First-principles data

Formula; Space group; Case; Method; Remark; Formation energy [eV]
Sb2SeTe2; P1, no. 1; neutral V_Te defect (site 1 of 4), relative to the pure elements, supercell of 30 atoms; PBE+D3(BJ); doubtful: it includes the strain energy of another functional's geometry; 1.85
NaCl-type barium oxide; -; neutral V_Ba defect, 32-site supercell, μ_Ba at the Ba-rich limit; r2SCAN meta-GGA; -; 6.96